First-principles data

compound  symmetry  system  functional  computed absolute deviation of the G₀W₀ quasiparticle gap from 2.3 eV [eV]
Ba3BrNO  P3m1, no. 156  start: r²SCAN  derived from G₀W₀@r²SCAN  0.07
InS  R3m, no. 160  start: r²SCAN  derived from G₀W₀@r²SCAN  0.47
In2LiP2  R-3m, no. 166  start: r²SCAN  derived from G₀W₀@r²SCAN  1.01
Ga3InS2Se2  P3m1, no. 156  start: r²SCAN  derived from G₀W₀@r²SCAN  0.21
GaS  R-3m  -  derived from G₀W₀@r²SCAN  0.48